We ran HISS on a nickel substitutional on aluminum (6-fold site) in sillimanite (Al2SiO5) in Pnma (site fraction 1/8) and found that its computed gap between filled and empty levels is 2.954 eV, its net spin moment of the cell is 1 μB and its largest spin moment on one atom is 0.984 μB.
When a selenium substitutional on sulfur (site 3 of 4) in trigonal WSnS4 in P-3m1 (site fraction 1/24) is calculated with N12 (remark: doubtful: it includes the strain energy of another functional's geometry), the substitution energy is 0.10 eV.
We ran DFT (r2SCAN) on Co6ZnCd2Si3 in Cmmm and found that its transverse speed of sound in a polycrystal is 3.331 km/s and its elastic Debye temperature is 484.5 K.
When a neutral missing strontium atom (next to 7 Cu and 6 Sr) in orthorhombic Sr4Cu3Ga in Pmm2 (supercell of 32 atoms) is calculated with DFT (r2SCAN), the mean outward shift of the defect site's first shell of neighbours is -0.050 Å and the largest shift of a host atom is 0.281 Å.
We ran r2SCAN+SOC on a (101) slab of tetragonal TaNb4Mn5 in P4/mmm (film thickness 8.9 Å) and found that its work function is 3.79 eV.
We ran DD-RSH-CAM on tetragonal CaZrV2O8 in I-4m2 and found that its computed band gap is 5.22 eV.
When orthorhombic Hf2ZrTl6Ga3 in Fmmm is calculated with DFT (PBEsol), the density of states within about 0.4 eV of the Fermi level is 0.389 states/eV per atom, the shear modulus (Hill average) is 40.28 GPa, the Young's modulus (Hill average) is 104.3 GPa, the highest zone-centre vibration of the computed cell is 171.5 cm⁻¹, the energy of mixing from ZrTl2Ga and HfTl2Ga in the I4/mmm structure is -0.604 meV/atom and the Poisson's ratio (Hill average) is 0.294.
We ran HSE12s on a (100) slab of tetragonal ScZr2Ni2 in P4/mbm (film thickness 3.6 Å) (remark: doubtful: it includes the strain energy of another functional's geometry) and found that its surface energy is 1.84 J/m².
We ran hybrid DFT (HSE06) on a (010) slab of monoclinic CuInSTe in Cc (film thickness 12.4 Å) and found that its mean distance to the nearest neighbour is 2.420 Å, its distance between the film's outermost nuclei is 10.91 Å and its shortest distance between two atoms is 2.239 Å.
We ran DFT (r2SCAN) on a (001) slab of orthorhombic In2SnO5 in Cmcm (film thickness 5.2 Å) and found that its ionization potential is 5.73 eV.
When a thallium substitutional on aluminum in rhombohedral Ti3AlC in R-3m (site fraction 1/7) is calculated with DFT (LDA) (remark: doubtful: it includes the strain energy of another functional's geometry), the substitution energy is 0.34 eV.
We ran hybrid DFT (HSE06) on a (001) slab of monoclinic V2Pd5 in C2/c (film thickness 7.0 Å) and found that its net magnetic moment is 0.61 μB per atom.